First-principles data

Pd2InTi [P4/mmm] | DFT (PBEsol) (remark: without LO-TO splitting) | highest zone-center phonon: 238 cm⁻¹
rock-salt stannous telluride, -1.5% [001] uniaxial strain | DFT-LDA (remark: without LO-TO splitting) | highest zone-center phonon: 51 cm⁻¹; vs measured: unstrained SnTe (rock salt, Fm-3m): zone-centre TO phonon = 25.8 cm⁻¹ (4 K)